Computed values

When the recoil ejection of Al from the surface of (110)-oriented aluminum with 2.2 × 10¹⁴ oxygen atoms/cm² added to its bare surface (Al kicked along the outward surface normal with 8.335 eV, bonded by 6 Al-Al and 2 Al-O bonds, 1.29 Å beneath the topmost atom, 0.90 nm² supercell, T = 0 K, single trajectory) is calculated with r²SCAN molecular dynamics, the Al kinetic energy perpendicular to the surface at 71.41 fs is 2.25 eV, the Al kinetic energy perpendicular to the surface at 83.03 fs is 1.85 eV, the Al kinetic energy perpendicular to the surface at 99.32 fs is 1.09 eV, the Al kinetic energy perpendicular to the surface at 119.92 fs is 0.55 eV and the Al kinetic energy perpendicular to the surface at 149.8 fs is 0.32 eV.

We ran PBEsol ΔSCF on r²SCAN+rVV10 geometries on an N atom (bonded to 2 C and Ta; one of 3 alike) of intact adsorbed Ta(NtBu)(NEt2)3 on non-crystalline Al₂O₃ carrying 7.2 OH per nm² of surface (surface coverage 0.45 nm⁻²) (remark: not checked against measurements; one small patch, and a learned potential made the glass; the surface is metastable, as it has a lower form; at best metastable, as a reacted form is lower) and found that its core-level N 1s binding-energy shift relative to N bonded to 2 C and Ta in gaseous Ta(NtBu)(NEt2)3 is -0.65 eV.